Computed values

With HISS, we obtain for a Si vacancy with added 3 H near the interface of SiO2 on 4H-SiC(11-20) (2.3 Å into the 4H-SiC from interface 1) (remark: one site in one model; the defect moves or rebonds away from this site; a broken-symmetry spin state; not checked against measurements) an energy required to remove 3 H as free atoms, with the charge staying at 0 of 11.46 eV.